Computed values

Q: What does r2SCAN give for S replacing Al at the coincidence interface of RhAl(110) with O-terminated α-quartz SiO2(0001) (one solute atom per 1.25 nm², matched at 10:6 surface cells, rotated by 0°, SiO2 strained by 0.9% and -1.1%) (remark: not checked against measurements; an idealized interface, with no sites tried inside the SiO2; the partner has distorted; a lower structure may exist; the conductor would break within itself first; the fracture surfaces are metastable; the bare oxygen-rich face may have a lower form)?
A: The ΔE_FS of a substitutional solute, bulk RhAl site to RhAl fracture surface (negative if bound) is -5.78 eV.